DFT results

BaSn2Sb2 (space group I4/mmm, No. 139) by r2SCAN+rVV10 -> Ba 5d partial density of states at the Fermi level per eV per Ba atom 0.35, Sn 5s partial density of states at the Fermi level per eV per Sn atom 0.22, Sn 5p partial density of states at the Fermi level per eV per Sn atom 0.21, Sb 5s partial density of states at the Fermi level per eV per Sb atom 0.045, Sb 5p partial density of states at the Fermi level per eV per Sb atom 0.54
Zr4CuSnC2 (space group P-6m2, No. 187) by DFT (r2SCAN) -> Zr 4d partial density of states at the Fermi level per eV per Zr atom 1.11, Cu 3d partial density of states at the Fermi level per eV per Cu atom 0.17, Sn 5s partial density of states at the Fermi level per eV per Sn atom 0.013, Sn 5p partial density of states at the Fermi level per eV per Sn atom 0.16, C 2p partial density of states at the Fermi level per eV per C atom 0.17
RuCuZn3 (space group Cmcm, No. 63) by DFT (r2SCAN) -> Ru 4d partial density of states at the Fermi level per eV per Ru atom 0.95, Cu 3d partial density of states at the Fermi level per eV per Cu atom 0.10, Zn 3d partial density of states at the Fermi level per eV per Zn atom 0.012
Zr7Co2Pt2 (space group Imm2, No. 44) by DFT (r2SCAN) -> Zr 4d partial density of states at the Fermi level per eV per Zr atom 1.03, Co 3d partial density of states at the Fermi level per eV per Co atom 0.60, Pt 5d partial density of states at the Fermi level per eV per Pt atom 0.24
Zr2NiIn5 (space group P42/mnm) by DFT (r2SCAN) -> Zr 4d partial density of states at the Fermi level per eV per Zr atom 0.78, Ni 3d partial density of states at the Fermi level per eV per Ni atom 0.27, In 5s partial density of states at the Fermi level per eV per In atom 0.014, In 5p partial density of states at the Fermi level per eV per In atom 0.17
VAgAu6 (space group P4/mmm, No. 123) by DFT (r2SCAN) -> V 3d partial density of states at the Fermi level per eV per V atom 2.44, Ag 4d partial density of states at the Fermi level per eV per Ag atom 0.034, Au 5d partial density of states at the Fermi level per eV per Au atom 0.17
Y2Mg3Ag2 (space group C2/m, No. 12) by DFT (r2SCAN) -> Y 4d partial density of states at the Fermi level per eV per Y atom 1.36, Ag 4d partial density of states at the Fermi level per eV per Ag atom 0.050
Ba8Bi10O27 (space group R-3, No. 148) by DFT (r2SCAN) -> Ba 5d partial density of states at the Fermi level per eV per Ba atom 0.003, Bi 6s partial density of states at the Fermi level per eV per Bi atom 0.072, Bi 6p partial density of states at the Fermi level per eV per Bi atom 0.020, O 2p partial density of states at the Fermi level per eV per O atom 0.063